- Cs₄SrMg₃F₁₂ [R3̄m, no. 166]: r²SCAN minimum Mg–F interatomic distance 1.95 Å, minimum Sr–F interatomic distance 2.40 Å, minimum Cs–F interatomic distance 3.09 Å
- ZrGa₂Al [P4/mmm, no. 123]: r²SCAN minimum Ga–Al interatomic distance 2.87 Å, minimum Zr–Ga interatomic distance 2.87 Å
- Mg₃Pd₇P₂ [Cmmm, no. 65]: r²SCAN minimum Pd–P interatomic distance 2.23 Å, minimum Mg–Pd interatomic distance 2.76 Å
- Ag₂ScTe₃ [P2₁/m, no. 11]: r²SCAN+rVV10 minimum Ag–Te interatomic distance 2.78 Å, minimum Sc–Te interatomic distance 2.86 Å
- Na₂PbPaCl₈ [P2/m, no. 10]: r²SCAN+rVV10 minimum Pa–Cl interatomic distance 2.64 Å, minimum Na–Cl interatomic distance 2.69 Å, minimum Pb–Cl interatomic distance 2.76 Å
- 4H-CdBr₂: r²SCAN+rVV10 minimum Cd–Br interatomic distance 2.78 Å
- Ti₂TaNb₅ [I4/mmm, no. 139]: r²SCAN distance between nearest niobium atoms 2.85 Å, minimum Ta–Nb interatomic distance 2.85 Å, minimum Ti–Nb interatomic distance 2.85 Å
- ScI₄ [P1̄, no. 2]: r²SCAN+rVV10 minimum Sc–I interatomic distance 2.77 Å, distance between nearest iodine atoms 2.87 Å
- MgNb2Ni9 [P4/mmm]: r²SCAN minimum Nb–Ni interatomic distance 2.49 Å, distance between nearest nickel atoms 2.54 Å, minimum Mg–Ni interatomic distance 2.57 Å
- Pd₂PtZn [P4/mmm, no. 123]: r²SCAN minimum Pd–Zn interatomic distance 2.60 Å, minimum Pd–Pt interatomic distance 2.81 Å
- Fe₂Ni₂Cu [C2/m, no. 12]: r²SCAN minimum Fe–Ni interatomic distance 2.45 Å, minimum Ni–Cu interatomic distance 2.48 Å
- KMo(BO₃)₂ [R3̄, no. 148]: r²SCAN+U minimum B–O interatomic distance 1.37 Å, minimum Mo–O interatomic distance 1.95 Å, minimum K–O interatomic distance 2.84 Å
- CuAg₃ [C2/m, no. 12]: r²SCAN distance between nearest copper atoms 2.47 Å, minimum Cu–Ag interatomic distance 2.68 Å, distance between nearest silver atoms 2.87 Å
- K₂PuO₄(O₂) [C2/m, no. 12]: r²SCAN distance between nearest oxygen atoms 1.33 Å, minimum Pu–O interatomic distance 1.85 Å, minimum K–O interatomic distance 2.71 Å
- LiCePO [P4/nmm, no. 129]: r²SCAN minimum Ce–O interatomic distance 2.32 Å, minimum Li–P interatomic distance 2.51 Å
- CrVI6 [C2/c]: r²SCAN+U+rVV10 minimum V–I interatomic distance 2.71 Å, minimum Cr–I interatomic distance 2.74 Å
- RaHgF4 [C2/c]: r²SCAN minimum Hg–F interatomic distance 2.10 Å, minimum Ra–F interatomic distance 2.71 Å
- Ti5Si2Sb [I4/mcm]: r²SCAN distance between nearest silicon atoms 2.45 Å, minimum Ti–Si interatomic distance 2.56 Å, minimum Ti–Sb interatomic distance 2.79 Å
- Rb2CrF8 [C2/m]: r²SCAN minimum Cr–F interatomic distance 1.73 Å, distance between nearest fluorine atoms 1.97 Å, minimum Rb–F interatomic distance 2.74 Å
- ZnMn₃O₁₀ [P1̄, no. 2]: r²SCAN+U+rVV10 distance between nearest oxygen atoms 1.20 Å, minimum Mn–O interatomic distance 1.88 Å, minimum Zn–O interatomic distance 1.88 Å
- CsUTaS₆ [P312, no. 149]: r²SCAN+rVV10 minimum Ta–S interatomic distance 2.44 Å, minimum U–S interatomic distance 2.54 Å, minimum Cs–S interatomic distance 3.48 Å
- Ra₄Cu₂Sc₂O₉ [Fmmm, no. 69]: r²SCAN+U minimum Cu–O interatomic distance 1.82 Å, minimum Sc–O interatomic distance 2.10 Å, minimum Ra–O interatomic distance 2.77 Å
- RaMnF₆ [R3̄m, no. 166]: r²SCAN+U minimum Mn–F interatomic distance 1.81 Å, minimum Ra–F interatomic distance 2.86 Å
- Ca₂Au₃In₅ [Cmc2₁, no. 36]: r²SCAN minimum Au–In interatomic distance 2.77 Å, minimum Ca–Au interatomic distance 3.05 Å